DFT results

With HSE06 hybrid DFT, we obtain for Ba4MgAg2 (space group P63/mmc) a mean density of states in a window of roughly ±0.4 eV centred on E$_F$ of 0.816 states/eV per atom.

Calculations on PbSbO$_2$I (space group Cmcm, orthorhombic) with revTPSS (remark: doubtful: it includes the strain energy of another functional's geometry) yield a heat of formation of -1.22 eV/atom.

Calculations on a neutral Al-on-Ir antisite (Al$_{\mathrm{Ir}}$) in MgIrRhAl (space group F$\bar{4}$3m, cubic) (vs. pure elements, 32 atoms/cell) with r2SCAN-L (remark: doubtful: it includes the strain energy of another functional's geometry) yield an E$_f$ of 0.97 eV.

With r2SCAN+D3(BJ), we obtain for the (11-20) surface of Nb3VGa2C2 (space group P3m1) (7.7 Å film) a WF of 3.59 eV.

With HSE06 hybrid DFT, we obtain for the (10$\bar{1}$0) surface plane of NbAuSe$_2$ (space group P6$_3$/mmc, hexagonal) (t$_{film}$ = 8.9 Å) (remark: doubtful) a WF of 4.34 eV.

Calculations on Sr2FeO3F (space group I4mm) with r2SCAN+rVV10 yield a maximum atom-resolved spin moment of 3.780 Bohr magnetons.

With DD-r2SCANH, we obtain for substitutional H on the O site (H$_{\mathrm{O}}$) (3-fold site) in B$_2$O$_3$-II (1 of 18 replaced) a calculated energy of the lowest unoccupied state relative to the highest occupied state of 4.433 eV, a net spin magnetization integrated over the cell of 1 Bohr magnetons and a maximum atom-resolved spin moment of 0.094 Bohr magnetons.

Calculations on a neutral Rh-on-Mg antisite (next to 8 Mg and 2 Rh) in Mg9LaRh3 (space group P-1) (26-atom cell) with r2SCAN meta-GGA yield a mean density of states in a window of roughly ±0.4 eV centred on E$_F$ of 0.627 states/eV per atom.

Calculations on substitutional Co on the Si site (Co$_{\mathrm{Si}}$) (site 1 of 3) in Ta$_5$Si$_3$ (space group Fmmm, orthorhombic) (1 of 12 replaced) with MS-PBEl (remark: doubtful: it includes the strain energy of another functional's geometry) yield a substitutional energy of 1.43 eV.

With r2SCAN meta-GGA, we obtain for a neutral Be vacancy (site 1 of 2) in Be2Ru (space group P63/mmc) (36-atom cell) a mean density of states in a window of roughly ±0.4 eV centred on E$_F$ of 0.633 states/eV per atom.

With DFT-LDA, we obtain for Li4Ba2AsP3 (space group Amm2) a ΔH$_{mix}$ relative to Li$_2$BaAs$_2$ (I4/mmm) and Li$_2$BaP$_2$ (I4/mmm) of 5.013 meV per atom.

With HSE06 hybrid DFT, we obtain for the (100) surface plane of Ti$_2$NiZn$_5$ (space group I4/mmm, tetragonal) (t$_{film}$ = 3.8 Å) (remark: doubtful: it includes the strain energy of another functional's geometry) an E$_{surf}$ of 1.34 J/m².

With HSE06 hybrid DFT, we obtain for neutral interstitial Cu (Cu$_{\mathrm{i}}$) in ordered Mg$_{0.25}$Cd$_{0.125}$Zn$_{0.625}$O (space group R3m, rhombohedral) (vs. pure elements, 48 atoms/cell) (remark: doubtful: it includes the strain energy of another functional's geometry) an E$_f$ of 2.61 eV.

With GGA-PBEsol, we obtain for Ba$_6$Au$_3$As$_2$P (space group Immm, orthorhombic) a Debye temperature Θ$_D$ from the average sound velocity of 192.7 K.

With HSE06 hybrid DFT, we obtain for the (11$\bar{2}$0) surface plane of PtAgBi$_2$ (space group P$\bar{3}$m1, trigonal) (t$_{film}$ = 8.9 Å) a mean density of states in a window of roughly ±0.2 eV centred on E$_F$ of 0.358 states/eV per atom.

Calculations on a neutral Al-on-Zn antisite in Ti2ZnAl3 (space group P63/mmc) (36-atom cell, from the pure elements) with HSE06 hybrid DFT (remark: doubtful: it includes the strain energy of another functional's geometry) yield an E$_f$ of -0.19 eV.

Calculations on the (100) surface plane of BeAg2SnS4 (space group I-42m) (7.9 Å thick layer) with GGA-PBEsol yield an E$_{surf}$ of 0.71 J/m².

With r2SCAN meta-GGA, we obtain for NiAl6 (space group P-1) (remark: doubtful: the k-mesh, or the interpolation on it, may be too coarse) an a of 2.737 Å, a unit-cell edge length b of 5.355 Å and a cell length c of 7.683 Å.

Calculations on substitutional Ru on the Fe site (Ru$_{\mathrm{Fe}}$) (next to 4 Fe and 8 Ni) in Fe$_5$Ni$_4$ (space group I4/mmm, tetragonal) (1 of 15 replaced) with PET-OMat-S (machine-learned potential) yield a substitutional energy of 0.32 eV.

Calculations on ordered Mg$_2$Hf$_{0.75}$Zr$_{0.25}$Pb (space group I4/mmm, tetragonal) with GGA-PBEsol yield a volume of 21.4 Å3/atom.

Calculations on Sc$_6$Zn$_6$Sn$_2$Si (space group C2/m, monoclinic) with OFR2 yield a volume of 18.1 Å3/atom.

Calculations on a (100) surface slab of CaCo$_2$P$_2$ (with a thickness of about 8 Å, orientation given in the ordered crystal's own axes) with r2SCAN meta-GGA yield a WF of 3.90 eV.

With HISS+SOC, we obtain for the (11$\bar{2}$0) surface plane of ordered Sn$_{0.25}$Ge$_{0.75}$Se$_{0.75}$Te$_{0.25}$ (space group R3m, rhombohedral) (t$_{film}$ = 8.1 Å) an ionization energy of 5.33 eV.

Calculations on MoSn$_5$ (space group I4/mcm, tetragonal) with PET-OMat-S (machine-learned potential) yield a shear modulus (VRH average) of 37.61 GPa, an isotropic Young's modulus in the Voigt–Reuss–Hill (VRH) scheme of 96.48 GPa, a C$_{11}$ of 134.4 GPa, a C$_{12}$ of 34.17 GPa, a C$_{13}$ of 46.93 GPa and a C$_{33}$ of 142.9 GPa.